DFT results

HSE06+D3(BJ) predicts that PtNb2S4Se2 [C2/m] (remark: doubtful: it includes the strain energy of another functional's geometry) has a formation energy per atom of -1.0 eV atom⁻¹.

r2SCAN predicts that FeSeS [P21/c] has a computed largest spacing between adjacent energy levels near the Fermi level of 1.035 eV and a computed occupied-unoccupied gap of 1.035 eV.

r2SCAN gives a neutral carbon-site vacancy (site 1 of 3) in Zr7C3N4 [Cm] (42-site supercell) a mean outward NN displacement Δr around the defect of 0.105 Å and a maximum host-atom displacement of 0.118 Å.

r²SCAN+SOC predicts that the (10-10) surface plane of Sc6PtSe2 [P-62m] (19.4 Å slab) has a mean density of states in a window of roughly ±0.2 eV centred on EF of 1.017 states/eV per atom.